Computed values

[r2SCAN] Rh2InGa in P4/mmm, (102) surface plane: r2SCAN molecular adsorption energy of H2 = -0.55 eV
[RPBE] Nd7Ni6In2Sn in Amm2, (001) surface: N adsorption energy (RPBE) = -0.98 eV
[r2SCAN] Ti2Sn2Nb2N3 in P-3m1: E_f = -1.07 eV/atom
[r2SCAN+rVV10] Sr3MgZnAs2Se2 in R3m: E_f = -1.60 eV/atom
[r2SCAN+rVV10] Hf2Te in P4/nmm: G = 39 GPa, E-modulus = 93 GPa
[r2SCAN] BaTaReO3(PO4)2 in R3 (remark: the magnetic order is undecided): site magnetic moment (max.) = 0.80 μ_B, magnetisation μ_0M = 0.10 T, absolute DOS spin polarization at E_F = 100 %, energetic preference for ferromagnetism over the lowest-lying alternative ordering = 0.0 meV per magnetic atom
[r2SCAN] Pb2ScZr4N4 in P-3m1, without spin polarization: E_f = -1.49 eV/atom
[a learned potential, on a structure that the potential relaxed and DFT didn't] FeNi3Pt2 in C2/m: equilibrium volume V_0 from ML force field relaxation only (no DFT relaxation) = 12.55 A^3/atom, E_f (MLIP energy and geometry, not DFT-relaxed) = -0.134 eV/atom, MLIP energy above competing phases (MLIP-relaxed structure, no DFT relaxation) = 62 meV atom⁻¹
[r2SCAN+rVV10] Li7BiS2 in I4_1md, (110) surface plane: γ_surf = 0.59 J/m2
[r2SCAN] Ca6MgCu22 in Fm-3m: G = 37 GPa, E-modulus = 95 GPa
[r2SCAN] Fe5Co4Si in Cmmm: net magnetization = 2.08 Bohr magnetons per atom
[HSE06] RbLiCuAlSnS5 in P222_1: E_f = -0.97 eV/atom
[r2SCAN] TlTaF8 in P-1: incompressibility = 11 GPa
[r2SCAN] Nb3Fe3Si2 in R-3m: incompressibility = 179 GPa
[r2SCAN] TiTa2Nb2Ni14Te in P-4m2: volume = 13.2 A^3/atom
[r2SCAN] NbSbO5 in Cc: volume = 14.1 A^3/atom